Computed values

* intermetallic MnCo$_3$ (Pmmm, no. 47): GGA-PBE length of lattice vector a 2.493 Å, unit-cell edge length b 3.455 Å, c 4.979 Å, volumetric mass density 8.975 g/cm3, average distance from each atom to its closest neighbor 2.467 Å, shortest nearest-neighbor distance 2.467 Å